Calculated properties

Formula, Symmetry, Case, Functional, Result
B8P6SbAs, No. 38, -3.6% axial strain along [001] at fixed cross-section, PET-OMAD-S (machine-learned potential), "total energy per atom referenced to zero strain 13.95 meV/atom; uniaxial stress (+ tensile, − compressive) -10.05 GPa"
Mo3Si5Ge, No. 5, -, PET-MAD-S 1.6 (machine-learned potential), ΔHf -0.4 eV per atom
AuGaSTe, No. 9, -, DFT-HSE06, "computed Eg (direct) 2.478 eV; orientationally averaged effective hole mass (harmonic average) 0.575 m₀; Voigt–Reuss–Hill shear modulus 13.34 GPa; Hill-averaged Young's modulus 33.20 GPa; Hill-averaged Poisson ratio 0.244; speed of sound (longitudinal, polycrystalline) 2.448 km s⁻¹"
lanthanum gallium selenide (LaGaSe2), No. 8, -, PET-OMat-S (machine-learned potential), volume 25 Å^3/atom